Simulation summary

1. Ca3Zn2 (P42/mnm): r²SCAN absorptive part of the interband relative permittivity at 3 eV 4.0, absorptive part of the interband relative permittivity at 5 eV 3.9
2. rubidium lithium zinc selenide (RbLiZnSe2) (#119): r²SCAN shifted to the HSE06 gap ordinary refractive index at 589 nm 2.31, refractive index nc at 589 nm 2.25